First-principles data

HSE06 on r2SCAN geometries gives the recoil ejection of SiCl from the surface of Si(100)-(2×1):Cl with one Cl per dimer Si atom (kick 25° from the outward normal at a random open azimuth to the group SiCl as a whole, which has 3 Si-Si bonds to the surface and whose Si lies 1.94 Å below the highest atom, 1.18 nm² cell at 0 K) (remark: the same calculation in r2SCAN missed its lab check on differences between elements' cohesive energies) an energy required to fully detach neutral SiCl without re-optimisation of either fragment of 6.27 eV.